Computed values

A neutral Au vacancy (VAu) (next to 12 Au) in Au6ZnGa (space group C2/m) (32-atom cell, μ_i = μ_i(pure element)) was studied in HSE06 (remark: doubtful: it includes the strain energy of another functional's geometry), where its defect formation enthalpy ΔH_f equals 0.33 eV. Within PBEsol, the neutral C interstitial (C_i) in TaSi2 (tantalum disilicide) (space group P3_212) (27-atom supercell, Ta-rich conditions) is found to have a defect formation enthalpy ΔH_f of 3.57 eV. Within r2SCAN, a neutral In vacancy (next to 3 P and 1 Sb) in In3Al3P4Sb2 (space group P1) (48-atom cell, from the pure elements) (remark: doubtful) is found to have a defect formation enthalpy ΔH_f of 2.53 eV. A neutral Zn vacancy (VZn) in Cr2ZnC (space group P6_3/mmc) (32-atom cell, μ_i = μ_i(pure element)) was studied in MACE-MPA-0 (machine-learned potential), where its defect formation enthalpy ΔH_f equals 1.84 eV. A neutral Au vacancy (VAu) in BaAgAuS2 (space group C2/m) (30-atom cell, μ_i = μ_i(pure element)) was studied in PBEsol, where its defect formation enthalpy ΔH_f equals 0.82 eV. Within PBEsol, a neutral In antisite on the Cu site (InCu) in YCuIn5 (space group P4/mmm) (28-atom cell, μ_i = μ_i(pure element)) is found to have a defect formation enthalpy ΔH_f of 1.03 eV. A neutral Pd vacancy (VPd) in PdAu4In (space group C2/m) (36-atom cell, μ_i = μ_i(pure element)) was studied in HSE06 (remark: doubtful: it includes the strain energy of another functional's geometry), where its defect formation enthalpy ΔH_f equals 1.12 eV. A neutral Zn vacancy (VZn) (site 5 of 5) in Cd2Zn5Te7 (space group R3m) (42-atom cell, μ_i = μ_i(pure element)) was studied in r2SCAN+SOC (remark: doubtful: it includes the strain energy of another functional's geometry), where its defect formation enthalpy ΔH_f equals 2.41 eV. A neutral C vacancy (VC) in dolomite-type CaCoC2O6 (40-atom cell, μ_i = μ_i(pure element)) was studied in HSE06 (remark: doubtful: it includes the strain energy of another functional's geometry), where its defect formation enthalpy ΔH_f equals 9.02 eV. Within r2SCAN+SOC, the neutral N interstitial (N_i) in SrIr4Zn8 (space group C2/m) (26-atom cell, μ_i = μ_i(pure element)) (remark: doubtful: it includes the strain energy of another functional's geometry) is found to have a defect formation enthalpy ΔH_f of 1.34 eV. Within MACE-MPA-0 (machine-learned potential), a neutral Cu antisite on the Ga site (CuGa) in Ca3Cu7Ga2 (space group C2/m) (36-atom cell, μ_i = μ_i(pure element)) is found to have a defect formation enthalpy ΔH_f of 0.34 eV. A neutral Ir-on-In antisite in La3IrIn3Sn2 (space group P31m) (27-atom cell, from the pure elements) was studied in HSE06 (remark: doubtful: it includes the strain energy of another functional's geometry), where its defect formation enthalpy ΔH_f equals 1.11 eV.